Computed values

Task: estimate the HISS result for a V$_{\mathrm{Hg}}^{×}$ center (site 1 of 3) in ordered Hg$_{0.375}$Zn$_{0.625}$S$_{0.75}$Se$_{0.25}$ in P3m1, no. 156 (48-atom supercell) (remark: doubtful: the moment doesn't fit the electron count, so bands are partly filled on this k-mesh).
Answer: theoretical largest energy gap near the Fermi level 0.964 eV, theoretical energy separation between the highest filled and lowest empty states 0.000 eV, total spin moment per cell 0.999 Bohr magnetons and largest local spin magnetic moment μ$_{spin}$ 0.136 Bohr magnetons